First-principles data

formula, symmetry, system, theory, result
tetragonal ZnAgY₄, "P4/mmm, no. 123", "(110)-oriented surface, 7.5 Å thick", HLE17, WF 3.14 eV
monoclinic Mo₂TaSi₆, "C2/m, no. 12", "(100)-oriented surface, 17.8 Å thick", vdW-DF3-opt1, electronic DOS in a window of about ±0.2 eV centered on the Fermi energy 0.341 states/eV per atom